Calculated properties

gallium aluminum arsenide (Ga$_3$Al$_5$As$_8$) (Cm, #8) by r2SCAN => lattice parameter a 13.90 Å, unit-cell edge length b 8.024 Å, c-axis length 6.949 Å, ρ$_{calc}$ 4.289 g cm⁻³, avg. NN distance r$_{NN}$ 2.455 Å, angle β between the conventional lattice vectors a and c 109.5 deg